Calculated properties

Q: What does r²SCAN give for Ca2GeAsN2 (space group P4mm)?
A: The density is 4.42 g cm⁻³, the decomposition energy ΔEd (compound minus competing phases) is 222 meV per atom, the cohesive energy of the solid is 4.16 eV/atom and the electronic density of states at the Fermi level N(EF) is 0.11 per eV per atom.

Q: What does r²SCAN+rVV10 give for Ba2BiSb2 (space group C2/m)?
A: The density is 6.51 g cm⁻³, the decomposition energy ΔEd (compound minus competing phases) is -8 meV per atom, the cohesive energy of the solid is 3.55 eV/atom and the electronic density of states at the Fermi level N(EF) is 0.18 per eV per atom.

In the lab, GaHO2 (phase not stated) shows a density of 5.23 g/cm³ (orthorhombic).
Q: What does r²SCAN give for β-GaHO2 (space group Pmn2_1, No. 31)?
A: The density is 5.40 g cm⁻³.

Q: What does r²SCAN give for KN6Na (space group P4/nbm, No. 125)?
A: The density is 2.11 g cm⁻³, the decomposition energy ΔEd (compound minus competing phases) is 17 meV per atom and the cohesive energy of the solid is 3.98 eV/atom.